Computed values

When F on O's site next to La on Hf's site in monoclinic HfO2 in P21/c (charge +1, spin 1/2, on the O site with 3 Hf at a mean 2.08 Å, about C1 symmetry, nucleus: F with 2 Hf at 2.08 to 2.23 Å and 1 La at 2.32 Å, part of the defect, 3.11 Å from the atom with the most spin) is calculated with hybrid DFT (HSE06), the net spin on the atom (in its Voronoi cell) is 0.000 electrons.